Simulation summary

[PET-MAD-S 1.6 (machine-learned potential)] Mg4TeS3 [P-43m]: shear modulus (Hill average) = 19.69 GPa, Young's modulus (Hill average) = 52.36 GPa, highest zone-centre vibration of the computed cell = 343.4 cm⁻¹, energy of mixing from MgTe and MgS in the F-43m structure = 43.96 meV/atom, Poisson's ratio (Hill average) = 0.330, longitudinal speed of sound in a polycrystal = 5.409 km/s
[DFT (PBEsol)] K2SrMg2S4 [C2/m]: lowest optical phonon at the zone centre (negative if imaginary) = 54.63 cm⁻¹, mean electronic relative permittivity = 3.866, long-wavelength refractive index (mean over directions) = 1.966
[SevenNet-l3i5 (machine-learned potential)] TiIrCoAl [F-43m]: bulk modulus = 196 GPa
[optB88-vdW] In2GaBSb4 [Pmm2] (remark: doubtful: it includes the strain energy of another functional's geometry): formation energy = 0.15 eV/atom
[GLLB-SC] SiSe2 [I-42d], pressure: 6 GPa: calculated band gap = 2.96 eV [measured: SiSe2 (phase not stated) at ambient pressure: band gap = 2.4 eV]
[PET-MAD-S 1.6 (machine-learned potential)] TaNb2Mo3 [P4/mmm]: lowest optical phonon at the zone centre (negative if imaginary) = 75.69 cm⁻¹
[r2SCAN meta-GGA] Zn2C [P6_3/mmc]: formation energy = 0.90 eV/atom
[HSEsol] CaTaO3 [Imma]: calculated band gap = 0.00 eV
[rev-vdW-DF2] Zr3Sb [Pm-3m]: density of states within about 0.2 eV of the Fermi level = 1.389 states/eV per atom, mean Fermi velocity = 3.194 10⁵ m/s
[SCAN] Ag2YGaSe4 [I-4]: calculated smallest direct gap = 1.637 eV
[EV93] LuGaNb2O8 [Cm]: electron effective mass = 1.38 m_e
[DFT-LDA] AlBP2 [R3m], +2% [0001] uniaxial strain, lateral dimensions fixed: energy relative to the unstrained cell = 5.343 meV/atom, uniaxial stress, positive in tension = 5.531 GPa